Calculated properties

When Si–O bond cleavage in Si(OSiH3)2F-OSiH3 (a cluster model of SiO2) by NH3 in aqueous solution (associative alternative to the lowest reaction path identified, at 1 M etchant with 3 more explicit waters) is calculated with ωB97M-V/SMD//B3LYP-D4 (remark: this method missed its lab check; the vibrations don't confirm a saddle), the Gibbs energy barrier at 25 °C (largest rise from the reactants or any minimum reached first) is 79.2 kJ/mol. We ran ωB97M-V/SMD//B3LYP-D4 on Si-Si cleavage by aqueous HF/HCl in silicon modeled as the SiH2(SiH3)-SiH3 cluster (3 more waters included explicitly, 1 mol dm⁻³ etchant with its components already associated, proceeds directly with no adduct) (remark: this method missed its lab check) and found that its Gibbs energy barrier at 25 °C (largest rise from the reactants or any minimum reached first) is 132.5 kJ/mol and its log10 of the Eyring rate per bond in s⁻¹ (25 °C, 1 mol/L of preassociated etchant) is -10.4. When the aqueous cleavage of the Si-Si bond of Si(SiH3)(SnH3)(OH)-SiH3 (a cluster model of SiGeSn) by F⁻ (3 further explicit waters, etchant at 1 mol/L, an alternative to the lowest path found, associative path) is calculated with r²SCAN-D4/SMD//B3LYP-D4 (remark: this method missed its lab check), the Gibbs energy barrier at 25 °C (largest rise from the reactants or any minimum reached first) is 75.3 kJ/mol. We ran ωB97M-V/C-PCM//B3LYP-D4 on Ga–As bond cleavage in GaCl2(H2O)-AsH2 (a cluster model of GaAs) by HCl in aqueous solution (3 additional H2O treated explicitly, pre-associated etchant at 1 mol dm⁻³, initial addition of the new group to the metal as an alternative to the lowest route found) (remark: this method missed its lab check; the vibrations don't confirm a saddle; the metal has fewer neighbors than in many solids, so may react far more easily than its film; the metal may hold too few waters; ωB97M-V's barriers on metals are below measured ones) and found that its Gibbs energy barrier at 25 °C (largest rise from the reactants or any minimum reached first) is 53.7 kJ/mol.